First-principles data

Task: estimate the PBEsol result for tetragonal Al₂SiTe [No. 122] (temperature: 300).
Answer: lattice thermal conductivity along c at 300 K by the Boltzmann equation in PBEsol 12.07 W/(m K)

Task: estimate the PBEsol result for tetragonal AgAl₃As₂Te₂ [No. 115] (temperature: 300).
Answer: lattice thermal conductivity along c at 300 K by the Boltzmann equation in PBEsol 1.41 W/(m K)